compound  symmetry  case  lab value  method  result
cadmium selenide (CdSe)  R3m  -  CdSe (P63mc): electron mass = 0.13 m_e (at Γ)  N12  average electron effective mass 0.06 m_0
Ti2Ag5  I4/mmm  -  -  WC  density of states within about 0.2 eV of the Fermi energy 0.443 states/eV per atom
YIrGe2  Cmcm  at 3 GPa  -  DFT (r2SCAN)  density of states within about 0.2 eV of the Fermi energy 0.392 states/eV per atom
intermetallic NbRuIrCu  Pmmm  +1.2% biaxial strain in the (001) plane  -  DFT (PBEsol)  density of states within about 0.2 eV of the Fermi energy 0.898 states/eV per atom; Fermi velocity averaged over the Fermi surface 2.973 10⁵ m/s; energy difference ΔE with respect to the unstrained lattice 4.146 meV/atom; mean in-plane normal stress in the tension-positive convention 4.227 GPa